- orthorhombic Mg1 O3 V1 [Cmcm], ε_[001] = -1%, uniaxial: PBEsol+DMFT largest lasting moment of a d shell in the paramagnet 1.011 μB, largest instantaneous moment of a d shell 1.585 μB
- FeGa2Te4 [P-42m]: MACE-MPA-0 (machine-learned potential) (remark: not the ground state) volume 31.2 Å³ per atom
- rhombohedral ordered Sn0.25Si0.75 [R3m]: QSGW calculated smallest direct gap 1.182 eV
- tetragonal Ag2 Ca1 Se4 [I41/a]: TM volume 23.7 Å³ per atom
- chalcopyrite-type ZnSiP2, +1% (001) biaxial strain: PBEsol energy relative to the unstrained cell 1.424 meV/atom, mean in-plane stress, positive in tension 1.366 GPa
- trigonal Hf2 Se8 Sn1 Zr1 [P3m1]: vdW-DF-cx hole mass (harmonic mean over directions) 0.265 m_e
- orthorhombic Ir3 Ru1 [Pmmm]: TM energy of formation -0.03 eV per atom
- VCrC [P3m1], on the lattice of HfCrC: PBEsol+SOC calculated band gap 0.00 eV
- InAl2AsBi2 [P3m1]: PBEsol elastic constant C33 85.72 GPa, elastic constant C44 18.44 GPa, Poisson's ratio (Hill average) 0.314, longitudinal speed of sound in a polycrystal 3.460 km/s, transverse speed of sound in a polycrystal 1.800 km/s, elastic Debye temperature 191.8 K
- rhombohedral ordered Mg0.75Hg0.25Se [R-3m]: PBEsol+D3(BJ) (remark: doubtful: it includes the strain energy of another functional's geometry) energy of formation -1.03 eV per atom
- tetragonal Cu5 S1 Sc1 [P4/mmm], with the lattice vectors of ScPd5S: PBEsol mean distance to the nearest neighbour 2.563 Å, mean distance from the Cu site to its first shell of neighbours 2.651 Å
- In3GaSe3S [Cm], +1% uniaxial strain along [001]: LDA energy relative to the unstrained cell 0.562 meV/atom, uniaxial stress, positive in tension 0.676 GPa
- orthorhombic ordered Ti0.5Hf0.5B [Amm2]: HSE06 calculated band gap 0.00 eV
- tetragonal Be1 O1 [I4/m]: r2SCAN (remark: without LO-TO splitting) top optical phonon 1065 cm⁻¹ [measured: Be1 O1 (bromellite, P63mc): highest zone-centre phonon = 1097 cm⁻¹ (Raman)]
- tetragonal Ca1 Cu2 Zr1 [P4/mmm], with the lattice vectors of CaZrIr2: PBEsol (remark: doubtful) mean Fermi velocity 3.360 10⁵ m/s, Drude plasma energy (along c) 2.461 eV, resistivity times mean free path, ρλ (along c) 27.45 10⁻¹⁶ Ω m²
- MgZn7Ge4 [P-43m]: PBEsol transverse speed of sound in a polycrystal 1.958 km/s, elastic Debye temperature 250.6 K
- ZnPdCuSn [I-4m2]: MACE-MPA-0 (machine-learned potential) elastic constant C44 23.68 GPa, Poisson's ratio (Hill average) 0.399, longitudinal speed of sound in a polycrystal 3.796 km/s, transverse speed of sound in a polycrystal 1.559 km/s, elastic Debye temperature 209.4 K
- orthorhombic Al4 Cu1 Ti1 [Cmmm]: HISS+SOC calculated band gap 0.00 eV
- Al1 N1, ε_[0001] = +1%, uniaxial: PET-OMat-S (machine-learned potential) lowest optical phonon at the zone centre (negative if imaginary) 233.3 cm⁻¹, mean lattice thermal conductivity at 300 K 263.7 W/(m K), lattice thermal conductivity across the c axis at 300 K 273.1 W/(m K), lattice thermal conductivity along the c axis at 300 K 244.8 W/(m K), mean lattice thermal conductivity at 300 K with a single isotope of each element 264.0 W/(m K) [measured: unstrained Al1 N1 (P63mc): thermal conductivity = 260 W/(m K) (substrate ceramic), thermal conductivity = 170 W/(m K) (packaging ceramic); unstrained Al1 N1 (wurtzite, P63mc): thermal conductivity = 180 W/(m K) (ceramic)]
- Y2ZrInO [P4/mmm]: PBEsol (remark: without LO-TO splitting) top optical phonon 462 cm⁻¹
- α-BaSnP2O8: HSE06 calculated smallest direct gap 6.144 eV [measured: optical gap = 3.65 eV (UV absorption edge, UV-Vis absorption)]
- BaMgOPo [P63mc], +1% biaxial strain in the (0001) plane: PBEsol (remark: without LO-TO splitting) top optical phonon 615 cm⁻¹
- trigonal C2 Nb3 Sn2 Ti1 [P3m1]: PET-OMAD-S (machine-learned potential) lowest optical phonon at the zone centre (negative if imaginary) 72.49 cm⁻¹
- Ti5Cu3 [P-4m2]: WC net moment 0.14 μB per atom